Computed values

[r²SCAN on HSE06 geometries] alpha-Al₂O₃ (R-3c), Ru at an interstitial site (Ruᵢ), charge +1, spin 1/2, about Ci symmetry, nucleus: Al with 6 O at 1.81 to 2.13 Å and 1 Ru at 2.24 Å, 2.24 Å from the atom with the most spin, mean of 2 alike (remark: the isotropic part lacks core polarization): isotropic ²⁷Al HFCC = -11.9 MHz, axial part b of the aluminum-27 hyperfine interaction (A∥ = A_iso + 2b) = 1.02 MHz
[PBEsol on HSE06 geometries] wurtzite AlN (P6₃mc), Ca–Hf defect pair (Ca_Al–Hf_Al), charge -1, spin 1/2, about C1 symmetry, nucleus: Al with 4 N at 1.87 to 1.90 Å, 5.33 Å from the atom with the most spin (remark: the isotropic part lacks core polarization): isotropic ²⁷Al HFCC = 37.6 MHz, axial part b of the aluminum-27 hyperfine interaction (A∥ = A_iso + 2b) = 1.03 MHz